{"compound": "Sb adatom on free-standing 1H-WS₂ monolayer with a WS_3 vacancy cut from the upper face, one W removed with three of its S neighbours", "system": "where it lands from above", "method": "r²SCAN+rVV10", "QB(Sb) [e]": 0.28, "local magnetic moment on the Sb atom from Hirshfeld partitioning [μ_B]": 0.03, "net spin moment [μ_B]": 1, "nearest-neighbour Sb–W distance [Å]": 2.76}
{"compound": "interstitially incorporated Sb in amorphous TaN", "system": "relaxed from the largest voids, mean over sites", "method": "DFT (r2SCAN)", "remark": "a learned potential made the glass", "Bader effective charge of Sb at the easiest hop's saddle, positive for electron loss [e]": -0.47, "atoms-in-molecules (AIM) volume of Sb at the saddle of the easiest diffusion jump [Å^3]": 24.6, "on-site magnetic moment of antimony at the saddle point of the lowest-activation-energy hop [μ_B]": 0.0, "closest-atom distance from Sb at the transition state of the lowest-barrier diffusion hop [Å]": 2.43}
{"compound": "one Sb atom on suspended single-layer 1H-MoS₂ with a pair of neighbouring V_S in the upper face", "system": "where it lands from below", "method": "r²SCAN+rVV10", "QB(Sb) [e]": 0.48, "local magnetic moment on the Sb atom from Hirshfeld partitioning [μ_B]": 1.60, "net spin moment [μ_B]": 1, "nearest-neighbour Sb–S distance [Å]": 2.45}
{"compound": "one Sb atom on free-standing monolayer 1H-MoSe2 with a vacancy of one Mo and three of its Se neighbours (cut from the upper face)", "system": "where it lands from above", "method": "r²SCAN+rVV10", "QB(Sb) [e]": 0.24, "local magnetic moment on the Sb atom from Hirshfeld partitioning [μ_B]": 0.04, "net spin moment [μ_B]": 1, "nearest-neighbour Sb–Mo distance [Å]": 2.74}